DFT results

TASK predicts that C on O's site near the interface of amorphous Al2O3 on amorphous InGaZn4O7 (1.9 Å into the amorphous InGaZn4O7 from interface 1) (remark: one site in one model; shallow levels aren't counted; includes a wider rearrangement of the stack) has a stable charge state q at EF = EV (amorphous InGaZn₄O₇) of 6 e and a defect charge state with the Fermi level at the conduction band edge of amorphous InGaZn₄O₇ of -2 e.